| compound | space group | case | theory | remark | result |
|---|---|---|---|---|---|
| monoclinic ZrSe2S | P2_1/m, #11 | - | r2SCAN+rVV10 | - | net magnetic moment μ 0.00 μ_B/atom |
| K2Hg2Sb2Te5Se | Pmn21 | - | r²SCAN | - | net magnetic moment μ 0.00 μ_B/atom |
| monoclinic Ga2TaNb3O12 (001) | C2/m, #12 | - | r²SCAN | - | specific surface energy 0.90 J/m^2 |
| rhombohedral Bi2SeS2 (01-18) | R3m, #160 | - | r2SCAN+rVV10 | - | specific surface energy 0.41 J/m^2 |
| cubic Ti2NbRe | F-43m, #216 | - | r²SCAN | - | density 9.47 g/cm³; atomisation energy per atom 6.07 eV/atom; density of states at the Fermi energy 0.57 per eV per atom |
| zincblende zinc oxide | - | temperature: 300, mass of: O, mass: 48.0 | Boltzmann equation in r2SCAN, with O's mass set to 48 | - | average lattice thermal conductivity at room temperature (BTE, r2SCAN) with the atomic mass of one element changed 37.71 W/mK; maximum directional κL at room temperature from the r2SCAN phonon Boltzmann transport equation with one element's mass modified 37.71 W/mK; smallest principal component of the lattice thermal conductivity tensor at room temperature from the Boltzmann transport equation with r²SCAN and a modified mass for one element 37.71 W/mK; ratio of κph along the most conductive direction to that along the least conductive at room temperature with one element assigned a different mass (Boltzmann transport, r²SCAN meta-GGA) 1.00; isotopically pure average lattice thermal conductivity at room temperature (r2SCAN, BTE, one element's mass changed) 39.84 W/mK; r²SCAN BTE mode-averaged phonon linewidth normalized by frequency at room temperature with mass substitution on one element 0.79 % |
| pyroxmangite (manganese metasilicate) | P-1, #2 | (01-1)-oriented surface | r2SCAN+U | - | ionisation energy 5.84 eV |
| monoclinic Zn2Pt2SnO8 | C2/m, #12 | - | HSE | - | theoretical smallest direct band-gap energy Eg,dir 2.90 eV |
| tetragonal B2AsP (211) | P-4m2, #115 | - | r2SCAN+rVV10 | may be polar | specific surface energy 2.06 J/m^2 |
| cubic LuRh2In | Fm-3m, #225 | spin-orbit: if heavy | the bands' velocities (r2SCAN, with PBEsol's spin-orbit correction) | - | intraband plasma energy at the r2SCAN level 3.09 eV |
| monoclinic Cu2ZnSnTe2Se2 | C2, #5 | - | r2SCAN+rVV10 | - | bulk elastic modulus 60 GPa |
| Ge13Se3 | Cmcm | temperature: 300 | Boltzmann equation in r2SCAN | - | mean phonon Γ/ω (r2SCAN, 300 K) 0.7 %; coherence fraction κC/(κP + κC) at room temperature from r2SCAN BTE calculations 4.08 % |
| Ti4C3N | R-3m | - | r²SCAN | - | bulk elastic modulus 271 GPa |
| orthorhombic LiAlC | Pnma, #62 | - | QSGW with the vertex | - | vertex-corrected QSGW band gap 2.20 eV; minimum direct band gap from QSGW with vertex corrections 2.20 eV |
| tetragonal MoAlGe2 | P4_2/mnm, #136 | - | r²SCAN | - | density 5.94 g/cm³; energy above the lowest-energy combination of other phases 211 meV per atom; atomisation energy per atom 4.23 eV/atom; density of states at the Fermi energy 0.09 per eV per atom |
| hexagonal SrHgZn4 | P-6m2, #187 | - | r²SCAN | - | Fermi velocity (RMS average) 8.31 10⁵ m/s; unscreened plasma frequency along a 5.24 eV; intraband plasma frequency for b-axis polarisation 5.24 eV; intraband plasma frequency for c-axis polarisation 6.43 eV |
| cubic ScHfCo4 | F-43m, #216 | - | PBEsol, quasi-harmonic to first order | - | direction-averaged linear CTE at room temperature from PBEsol 9.2 ×10⁻⁶ K⁻¹; DFT-PBEsol average linear TEC in the range 300–1000 K 10.1 ×10⁻⁶ K⁻¹; average Grüneisen parameter at room temperature (PBEsol) 1.75; PBEsol thermal pressure coefficient at room temperature 5.41 MPa/K |
| tetragonal HgNbO3 | P4_12_12, #92 | - | r²SCAN | - | formation energy from the elements -2.14 eV/atom |
| cubic Ag3Ge5P6 | I-43m, #217 | temperature: 900, bands: hse06, carriers: holes, doping: 19 | phonons at Γ and the response to a field (r2SCAN+rVV10) | - | static dielectric constant used in AMSET 18.1; effective POP energy 16 meV |
| hexagonal GaGeSe | P6_3mc, #186 | - | HSE | - | HSE06 Fermi surface complexity factor for electrons 0.9; minimum eigenvalue of the electron effective mass tensor at the HSE06 level 0.12 mₑ; effective mass m* of electrons along the axis of largest mass from the HSE06 hybrid functional 0.13 mₑ; smallest HSE06-calculated vertical energy difference between the electron band and the next band near the CB edge 0.51 eV; assured HSE06 conduction-band complexity factor 0.9; assured HSE06 electron DOS effective mass 0.12 mₑ |
| Sc6Au5 | Immm | (121) surface | r²SCAN | - | specific surface energy 1.29 J/m^2 |
| monoclinic Ga2Al3B3O12 | P2_1/c, #14 | - | r²SCAN | - | density 4.36 g/cm³; energy above the lowest-energy combination of other phases 41 meV per atom; atomisation energy per atom 6.16 eV/atom |
| monoclinic Tl2NiTiO6 | P2_1/c, #14 | - | r2SCANh | - | theoretical smallest direct band-gap energy Eg,dir 1.53 eV; density 9.06 g/cm³; energy above the lowest-energy combination of other phases 48 meV per atom |
| orthorhombic Tm2BeB3C2 | Pmc2_1, #26 | - | r2SCAN, at 300 K with vibrations | - | r2SCAN volume at room temperature including vibrational effects 10.77 Å^3/atom |